Relaxed structures from a DFT study of Al(Me-amd)(CH3)2 adsorbed on Al-terminated Ni2Al3(10-11)

They can include metastable forms and reference structures, such as a clean host or a free molecule. Learned potentials proposed many of the starting structures, and made any amorphous part.

A slab (Al61C6H15N2Ni30), relaxed in rev-vdW-DF2 with the first 50 atoms held:
114
Lattice="11.7163 0 0 -5.5533 10.3166 0 0 0 27.5" pbc="T T F"
Al 5.361 1.13 6
Al 1.908 3.193 6
Al -1.546 5.256 6
Al 6.716 7.32 6
Al 3.262 9.383 6
Al 2.685 0.572 6.108
Al 8.154 1.882 6.054
Al -0.769 2.635 6.108
Al 4.7 3.946 6.054
Al 7.493 4.698 6.108
Al 1.246 6.009 6.054
Al 4.039 6.762 6.108
Al -2.208 8.072 6.054
Al 0.585 8.825 6.108
Al 6.055 10.136 6.054
Ni 9.837 0.777 7.418
Ni 6.383 2.841 7.418
Ni 2.929 4.904 7.418
Ni -0.524 6.967 7.418
Ni -3.978 9.031 7.418
Ni 7.162 0.221 7.528
Ni 3.708 2.284 7.528
Ni 0.254 4.348 7.528
Ni -3.2 6.411 7.528
Ni 5.063 8.474 7.528
Al 2.598 0.427 8.839
Al -0.856 2.49 8.839
Al 7.407 4.553 8.839
Al 3.953 6.617 8.839
Al 0.499 8.68 8.839
Al 5.391 1.179 8.892
Al 8.184 1.932 8.946
Al 1.937 3.243 8.892
Al 4.73 3.995 8.946
Al -1.517 5.306 8.892
Al 1.276 6.059 8.946
Al 6.746 7.369 8.892
Al -2.178 8.122 8.946
Al 3.292 9.433 8.892
Al 6.085 10.185 8.946
Ni 7.074 0.074 10.257
Ni 3.62 2.138 10.257
Ni 0.166 4.201 10.257
Ni -3.287 6.264 10.257
Ni 4.975 8.328 10.257
Ni 0.945 1.582 10.366
Ni 9.207 3.645 10.366
Ni 5.753 5.708 10.366
Ni 2.299 7.771 10.366
Ni -1.155 9.835 10.366
Al 8.104 1.791 11.621
Al 5.982 10.044 11.617
Al 2.621 0.456 11.679
Al -0.838 2.526 11.712
Al 1.979 3.293 11.729
Al 4.656 3.868 11.651
Al 7.426 4.567 11.717
Al 1.177 5.917 11.702
Al 3.976 6.645 11.73
Al -2.265 7.994 11.657
Al 0.489 8.659 11.718
Al 5.421 1.219 11.768
Al -1.513 5.372 11.797
Al 6.779 7.406 11.765
Al 3.295 9.457 11.761
Ni 0.848 1.411 13.075
Ni 9.869 0.812 13.211
Ni 9.108 3.409 13.197
Ni 5.701 5.537 13.219
Ni 2.201 7.581 13.197
Ni -3.96 9.152 13.167
Ni -1.264 9.689 13.169
Ni 6.413 2.918 13.27
Ni 2.96 4.988 13.261
Ni -0.491 7.046 13.582
Al 2.663 0.652 14.441
Al 7.938 1.499 14.369
Al 1.776 3.212 14.389
Al 4.515 3.72 14.435
Al -2.453 7.952 14.422
Al 0.718 9.046 14.392
Al 5.971 9.978 14.429
Al 5.26 1.168 14.479
Al -0.759 2.478 14.503
Al 7.554 4.671 14.47
Al -1.361 4.994 14.483
Al 4.069 6.728 14.524
Al 6.609 7.406 14.483
Al 3.376 9.29 14.466
Al 1.268 5.856 14.66
N -3.631 7.163 15.847
C 8.307 5.71 16.145
Al -0.574 6.926 16.226
N -1.907 5.46 16.374
H 1.905 5.149 16.793
H -3.759 9.077 16.76
C 1.287 6.057 16.894
H 9.514 3.471 17.114
H 6.397 5.56 17.124
C -3.827 8.017 17.053
H 1.948 6.895 17.16
H -0.574 4.114 17.315
C 7.44 5.268 17.328
H -1.264 9.251 17.303
C -1.637 4.389 17.355
H 7.447 4.176 17.454
H 6.896 7.858 17.503
C -0.578 8.423 17.536
H 0.434 8.859 17.584
H 0.683 5.83 17.794
H -3.055 7.824 17.81
H 7.733 5.721 18.291
H -1.888 4.691 18.386
H -0.821 8.053 18.549

A slab (Al61C6H15N2Ni30), relaxed in rev-vdW-DF2 with the first 50 atoms held:
114
Lattice="11.7163 0 0 -5.5533 10.3166 0 0 0 27.5" pbc="T T F"
Al 5.361 1.13 6
Al 1.908 3.193 6
Al -1.546 5.256 6
Al 6.716 7.32 6
Al 3.262 9.383 6
Al 2.685 0.572 6.108
Al 8.154 1.882 6.054
Al -0.769 2.635 6.108
Al 4.7 3.946 6.054
Al 7.493 4.698 6.108
Al 1.246 6.009 6.054
Al 4.039 6.762 6.108
Al -2.208 8.072 6.054
Al 0.585 8.825 6.108
Al 6.055 10.136 6.054
Ni 9.837 0.777 7.418
Ni 6.383 2.841 7.418
Ni 2.929 4.904 7.418
Ni -0.524 6.967 7.418
Ni -3.978 9.031 7.418
Ni 7.162 0.221 7.528
Ni 3.708 2.284 7.528
Ni 0.254 4.348 7.528
Ni -3.2 6.411 7.528
Ni 5.063 8.474 7.528
Al 2.598 0.427 8.839
Al -0.856 2.49 8.839
Al 7.407 4.553 8.839
Al 3.953 6.617 8.839
Al 0.499 8.68 8.839
Al 5.391 1.179 8.892
Al 8.184 1.932 8.946
Al 1.937 3.243 8.892
Al 4.73 3.995 8.946
Al -1.517 5.306 8.892
Al 1.276 6.059 8.946
Al 6.746 7.369 8.892
Al -2.178 8.122 8.946
Al 3.292 9.433 8.892
Al 6.085 10.185 8.946
Ni 7.074 0.074 10.257
Ni 3.62 2.138 10.257
Ni 0.166 4.201 10.257
Ni -3.287 6.264 10.257
Ni 4.975 8.328 10.257
Ni 0.945 1.582 10.366
Ni 9.207 3.645 10.366
Ni 5.753 5.708 10.366
Ni 2.299 7.771 10.366
Ni -1.155 9.835 10.366
Al 8.127 1.799 11.64
Al 4.646 3.854 11.64
Al 1.186 5.945 11.64
Al 2.617 0.458 11.73
Al 5.432 1.217 11.746
Al -0.843 2.497 11.714
Al 1.951 3.296 11.746
Al 7.429 4.582 11.707
Al 3.967 6.65 11.707
Al 6.79 7.444 11.668
Al -2.265 7.975 11.704
Al 0.499 8.695 11.714
Al 5.996 10.039 11.704
Al -1.486 5.346 11.791
Al 3.313 9.479 11.791
Ni 0.846 1.408 13.207
Ni 6.455 2.915 13.243
Ni 9.095 3.467 13.202
Ni 2.961 5.002 13.243
Ni 5.633 5.507 13.174
Ni 2.196 7.588 13.202
Ni -3.93 9.112 13.195
Ni -1.26 9.666 13.207
Ni 9.975 0.837 13.359
Ni -0.537 7.117 13.359
Al 6.712 7.314 14.28
Al 5.344 1.141 14.419
Al 8.001 1.539 14.387
Al -0.703 2.805 14.432
Al 1.925 3.183 14.419
Al 4.538 3.675 14.417
Al 1.017 5.711 14.387
Al 0.704 8.964 14.432
Al 7.49 4.731 14.463
Al -1.695 5.363 14.491
Al 4.069 6.774 14.463
Al 3.427 9.303 14.491
Al 2.7 0.597 14.551
Al -2.392 8.069 14.744
Al 6.139 9.972 14.744
H 6.019 6.148 16.495
C -3.252 10.247 16.45
N -2.717 8.788 16.595
N -4.79 10.028 16.595
H 0.121 1.727 17.004
H -0.637 9.175 17.005
H 10.691 0.434 17.438
C 0.042 0.707 17.424
H 3.953 0.981 17.361
H 2.447 1.883 17.36
C 6.309 6.647 17.429
H -1.234 7.554 17.439
C -1.499 8.623 17.425
C 2.867 0.875 17.505
Al -4.388 8.347 17.55
H 6.898 5.912 18.01
H 5.375 6.825 17.995
H 2.685 0.574 18.548
H 0.4 0.733 18.464
H -1.645 8.951 18.465
C -4.214 8.644 19.504
H -3.672 9.533 19.86
H -3.721 7.768 19.961
H 6.496 8.685 19.956

A slab (Al61C6H15N2Ni30), relaxed in rev-vdW-DF2 with the first 50 atoms held:
114
Lattice="11.7163 0 0 -5.5533 10.3166 0 0 0 27.5" pbc="T T F"
Al 5.361 1.13 6
Al 1.908 3.193 6
Al -1.546 5.256 6
Al 6.716 7.32 6
Al 3.262 9.383 6
Al 2.685 0.572 6.108
Al 8.154 1.882 6.054
Al -0.769 2.635 6.108
Al 4.7 3.946 6.054
Al 7.493 4.698 6.108
Al 1.246 6.009 6.054
Al 4.039 6.762 6.108
Al -2.208 8.072 6.054
Al 0.585 8.825 6.108
Al 6.055 10.136 6.054
Ni 9.837 0.777 7.418
Ni 6.383 2.841 7.418
Ni 2.929 4.904 7.418
Ni -0.524 6.967 7.418
Ni -3.978 9.031 7.418
Ni 7.162 0.221 7.528
Ni 3.708 2.284 7.528
Ni 0.254 4.348 7.528
Ni -3.2 6.411 7.528
Ni 5.063 8.474 7.528
Al 2.598 0.427 8.839
Al -0.856 2.49 8.839
Al 7.407 4.553 8.839
Al 3.953 6.617 8.839
Al 0.499 8.68 8.839
Al 5.391 1.179 8.892
Al 8.184 1.932 8.946
Al 1.937 3.243 8.892
Al 4.73 3.995 8.946
Al -1.517 5.306 8.892
Al 1.276 6.059 8.946
Al 6.746 7.369 8.892
Al -2.178 8.122 8.946
Al 3.292 9.433 8.892
Al 6.085 10.185 8.946
Ni 7.074 0.074 10.257
Ni 3.62 2.138 10.257
Ni 0.166 4.201 10.257
Ni -3.287 6.264 10.257
Ni 4.975 8.328 10.257
Ni 0.945 1.582 10.366
Ni 9.207 3.645 10.366
Ni 5.753 5.708 10.366
Ni 2.299 7.771 10.366
Ni -1.155 9.835 10.366
Al -2.243 7.987 11.622
Al 6.011 10.06 11.642
Al 2.619 0.43 11.693
Al 8.087 1.797 11.684
Al -0.845 2.512 11.714
Al 4.651 3.873 11.658
Al 7.391 4.562 11.716
Al -1.511 5.343 11.744
Al 1.189 5.91 11.67
Al 0.508 8.731 11.729
Al 3.337 9.504 11.724
Al 5.398 1.229 11.785
Al 1.974 3.287 11.766
Al 4.004 6.652 11.756
Al 6.796 7.404 11.765
Ni 2.226 7.653 13.03
Ni 0.878 1.426 13.167
Ni 9.101 3.478 13.185
Ni -0.494 7.012 13.184
Ni -1.258 9.594 13.249
Ni 9.856 0.888 13.286
Ni 6.461 2.894 13.324
Ni 2.963 5.003 13.286
Ni 5.596 5.512 13.295
Ni -3.913 9.132 13.251
Al -2.448 7.669 14.345
Al 2.803 0.722 14.418
Al 4.495 3.561 14.403
Al 7.581 4.874 14.426
Al -1.447 5.187 14.429
Al 6.54 7.393 14.448
Al 3.278 9.386 14.428
Al 5.931 9.95 14.39
Al 5.512 0.947 14.466
Al -0.724 2.647 14.474
Al 1.829 3.266 14.469
Al 8.113 1.782 14.643
Al 1.171 5.959 14.569
Al 0.617 8.61 14.573
Al 3.889 6.772 14.65
N 1.32 7.312 16.053
C 2.785 7.497 16.375
N 3.068 9.009 16.445
H 9.036 2.559 16.546
Al 7.188 0.048 16.599
C 8.201 1.918 16.895
H -0.613 7.137 16.884
H 5.093 8.638 17.01
H 10.158 0.022 17.054
H 7.404 2.593 17.241
C 0.434 7.093 17.224
C 4.258 9.315 17.263
H 2.871 5.697 17.543
H 0.591 6.102 17.68
C 3.165 6.753 17.651
H 8.648 1.442 17.788
H 4.251 6.761 17.81
H 0.573 7.859 17.998
H -0.427 9.817 18.121
C 6.045 0.098 18.219
H 4.051 9.23 18.344
H 5.73 1.138 18.402
H 2.683 7.146 18.566
H 1.027 10.069 19.12

A slab (Al61C6H15N2Ni30), relaxed in rev-vdW-DF2 with the first 50 atoms held:
114
Lattice="11.7163 0 0 -5.5533 10.3166 0 0 0 27.5" pbc="T T F"
Al 5.361 1.13 6
Al 1.908 3.193 6
Al -1.546 5.256 6
Al 6.716 7.32 6
Al 3.262 9.383 6
Al 2.685 0.572 6.108
Al 8.154 1.882 6.054
Al -0.769 2.635 6.108
Al 4.7 3.946 6.054
Al 7.493 4.698 6.108
Al 1.246 6.009 6.054
Al 4.039 6.762 6.108
Al -2.208 8.072 6.054
Al 0.585 8.825 6.108
Al 6.055 10.136 6.054
Ni 9.837 0.777 7.418
Ni 6.383 2.841 7.418
Ni 2.929 4.904 7.418
Ni -0.524 6.967 7.418
Ni -3.978 9.031 7.418
Ni 7.162 0.221 7.528
Ni 3.708 2.284 7.528
Ni 0.254 4.348 7.528
Ni -3.2 6.411 7.528
Ni 5.063 8.474 7.528
Al 2.598 0.427 8.839
Al -0.856 2.49 8.839
Al 7.407 4.553 8.839
Al 3.953 6.617 8.839
Al 0.499 8.68 8.839
Al 5.391 1.179 8.892
Al 8.184 1.932 8.946
Al 1.937 3.243 8.892
Al 4.73 3.995 8.946
Al -1.517 5.306 8.892
Al 1.276 6.059 8.946
Al 6.746 7.369 8.892
Al -2.178 8.122 8.946
Al 3.292 9.433 8.892
Al 6.085 10.185 8.946
Ni 7.074 0.074 10.257
Ni 3.62 2.138 10.257
Ni 0.166 4.201 10.257
Ni -3.287 6.264 10.257
Ni 4.975 8.328 10.257
Ni 0.945 1.582 10.366
Ni 9.207 3.645 10.366
Ni 5.753 5.708 10.366
Ni 2.299 7.771 10.366
Ni -1.155 9.835 10.366
Al 8.098 1.802 11.623
Al 4.652 3.857 11.627
Al 1.22 5.927 11.639
Al 2.602 0.443 11.73
Al 5.413 1.214 11.738
Al -0.843 2.514 11.693
Al -1.465 5.357 11.729
Al 3.973 6.649 11.736
Al -2.275 7.991 11.655
Al 0.527 8.714 11.717
Al 6 10.049 11.657
Al 1.958 3.276 11.773
Al 7.443 4.617 11.761
Al 6.752 7.411 11.802
Al 3.327 9.478 11.771
Ni 9.101 3.49 13.149
Ni 9.885 0.884 13.207
Ni 0.825 1.403 13.208
Ni 6.416 2.885 13.184
Ni 5.653 5.522 13.171
Ni -0.457 7.06 13.224
Ni 2.22 7.59 13.239
Ni -1.249 9.664 13.173
Ni 2.967 4.955 13.272
Ni -3.971 9.091 13.326
Al 5.371 1.104 14.428
Al 8.034 1.685 14.41
Al -0.745 2.756 14.43
Al 4.582 3.691 14.424
Al -1.686 5.323 14.4
Al 1.032 5.687 14.397
Al 2.713 0.594 14.499
Al 1.919 3.137 14.486
Al 4.048 6.695 14.51
Al -2.286 7.901 14.456
Al 0.596 8.838 14.51
Al 3.184 9.444 14.489
Al 5.881 9.915 14.461
Al 7.444 4.515 14.63
Al 6.889 7.142 14.564
N 4.638 9.176 15.852
C 4.741 7.699 16.209
N 6.177 7.284 16.421
H 10.034 0.829 16.623
H 4.089 4.18 16.875
H -4.688 9.199 16.906
Al 6.583 5.363 16.974
C 4.456 10.113 17.005
H 2.834 7.787 17.25
C 6.953 8.175 17.315
C 3.851 7.393 17.415
H -3.736 7.793 17.403
H 5.381 3.168 17.543
C 5.017 4.208 17.478
H 3.482 9.967 17.496
H 3.761 6.311 17.564
H 5.247 10.013 17.759
H -2.814 5.794 18.151
H 6.524 8.222 18.33
C 7.929 5.362 18.433
H 4.229 7.829 18.356
H 4.693 4.49 18.497
H 8.118 4.313 18.72
H 7.583 5.885 19.343

A slab (Al61C6H15N2Ni30), relaxed in rev-vdW-DF2 with the first 50 atoms held:
114
Lattice="11.7163 0 0 -5.5533 10.3166 0 0 0 27.5" pbc="T T F"
Al 5.361 1.13 6
Al 1.908 3.193 6
Al -1.546 5.256 6
Al 6.716 7.32 6
Al 3.262 9.383 6
Al 2.685 0.572 6.108
Al 8.154 1.882 6.054
Al -0.769 2.635 6.108
Al 4.7 3.946 6.054
Al 7.493 4.698 6.108
Al 1.246 6.009 6.054
Al 4.039 6.762 6.108
Al -2.208 8.072 6.054
Al 0.585 8.825 6.108
Al 6.055 10.136 6.054
Ni 9.837 0.777 7.418
Ni 6.383 2.841 7.418
Ni 2.929 4.904 7.418
Ni -0.524 6.967 7.418
Ni -3.978 9.031 7.418
Ni 7.162 0.221 7.528
Ni 3.708 2.284 7.528
Ni 0.254 4.348 7.528
Ni -3.2 6.411 7.528
Ni 5.063 8.474 7.528
Al 2.598 0.427 8.839
Al -0.856 2.49 8.839
Al 7.407 4.553 8.839
Al 3.953 6.617 8.839
Al 0.499 8.68 8.839
Al 5.391 1.179 8.892
Al 8.184 1.932 8.946
Al 1.937 3.243 8.892
Al 4.73 3.995 8.946
Al -1.517 5.306 8.892
Al 1.276 6.059 8.946
Al 6.746 7.369 8.892
Al -2.178 8.122 8.946
Al 3.292 9.433 8.892
Al 6.085 10.185 8.946
Ni 7.074 0.074 10.257
Ni 3.62 2.138 10.257
Ni 0.166 4.201 10.257
Ni -3.287 6.264 10.257
Ni 4.975 8.328 10.257
Ni 0.945 1.582 10.366
Ni 9.207 3.645 10.366
Ni 5.753 5.708 10.366
Ni 2.299 7.771 10.366
Ni -1.155 9.835 10.366
Al 4.653 3.872 11.638
Al 1.204 5.926 11.648
Al -2.27 7.975 11.618
Al 6.002 10.049 11.623
Al 2.599 0.435 11.682
Al 8.104 1.79 11.678
Al -0.84 2.511 11.692
Al -1.481 5.346 11.73
Al 3.978 6.645 11.73
Al 0.523 8.724 11.721
Al 5.42 1.233 11.774
Al 1.961 3.28 11.764
Al 7.398 4.566 11.751
Al 6.76 7.411 11.756
Al 3.323 9.475 11.77
Ni -1.293 9.603 13.146
Ni 9.918 0.843 13.207
Ni 0.85 1.397 13.153
Ni 9.113 3.517 13.166
Ni 2.969 4.992 13.246
Ni -0.49 7.015 13.207
Ni 2.186 7.635 13.228
Ni -3.948 9.112 13.242
Ni 5.63 5.489 13.257
Ni 6.464 2.868 13.53
Al 2.739 0.663 14.415
Al 5.369 0.954 14.442
Al -0.725 2.66 14.437
Al 4.419 3.558 14.355
Al -1.474 5.21 14.412
Al 1.125 5.792 14.449
Al 6.656 7.33 14.445
Al -2.425 7.721 14.379
Al 5.891 9.891 14.412
Al 8.276 1.752 14.511
Al 1.828 3.194 14.469
Al 4.046 6.823 14.503
Al 0.493 8.704 14.49
Al 3.229 9.419 14.511
Al 7.575 4.813 14.562
N 0.637 10.078 15.898
C 2.091 10.278 16.189
Al 6.531 2.876 16.265
N 7.919 1.465 16.423
H 8.468 5.093 16.774
H -1.284 9.919 16.771
C 7.492 4.608 16.93
H 9.934 1.116 17.058
H 6.751 5.392 17.146
C -0.231 9.884 17.092
H 2.224 8.383 17.203
C 9.054 1.723 17.335
H 9.358 2.775 17.256
H 4.194 2.221 17.38
C 2.526 9.427 17.384
C 5.008 2.938 17.548
H 4.559 3.947 17.536
H 3.617 9.418 17.507
H -0.051 8.909 17.573
H 5.477 0.363 17.834
H 7.634 4.049 17.878
H 2.074 9.754 18.338
H 8.801 1.509 18.387
H 5.403 2.782 18.57
